First-principles data

HfPd3Te7Se (P3m1), substitutional Pt impurity at the Pd site (site 3 of 3), 1 out of 9
functional: r²SCAN
remark: doubtful: it includes the strain energy of another functional's geometry
energy of substitution: -0.32 eV

Sr2TaN3 (C2/c), substitutional P impurity at the N site (site 1 of 4), 1 out of 12
functional: MACE-MPA-0 (machine-learned potential)
energy of substitution: 1.47 eV

Ga4N2AsSb (P-4m2), substitutional Te impurity at the Sb site, 1 out of 4
functional: HSE
remark: doubtful
energy of substitution: -0.34 eV

Sc2SbTe (R-3m), substitutional Zr impurity at the Sc site, 1 out of 14
functional: HSE
energy of substitution: 1.11 eV

ScZrRuFe (F-43m), substitutional Hf impurity at the Zr site, 1 out of 8
functional: PET-OMat-S (machine-learned potential)
energy of substitution: -0.22 eV

Hg2Zn3S3Se2 (R3m), substitutional I impurity at the Se site (site 1 of 2), 1 out of 8
functional: r²SCAN
energy of substitution: 1.09 eV

TiSnPt2Se8 (P-1), substitutional Sb impurity at the Pt site, 1 out of 4
functional: r2SCAN+rVV10
energy of substitution: 0.61 eV

Pt2Cu5Zn (Pbam), Mn substituting for Cu (site 3 of 3), 1 in 20
functional: vdW-DF2
remark: doubtful: it includes the strain energy of another functional's geometry
energy of substitution: -0.27 eV